Q: What does r2SCAN give for V2Cr2TlO10 in C2/m?
A: The highest spin magnetic moment among all atomic sites is 1.770 μ_B.

Q: What does LDA give for GeSi11 in R3 (remark: doubtful)?
A: The mean high-frequency relative permittivity is 13.57.

Task: estimate the PBEsol result for InLiNa2F6 in Fm-3m.
Answer: atomic volume 13.0 Å³ per atom

Q: What does MACE-MPA-0 (machine-learned potential) give for CuAu-ordered Ga2PAs in P-4m2?
A: The elastic constant C44 is 51.81 GPa, the Poisson's ratio ν_H in the Hill approximation is 0.269, the hardness (Vickers, empirical estimate) is 6.289 GPa, the v_L (polycrystal) is 5.357 km s⁻¹, the transverse elastic wave velocity in the polycrystal is 3.013 km s⁻¹ and the elastic Debye temperature θ_D is 355.1 K.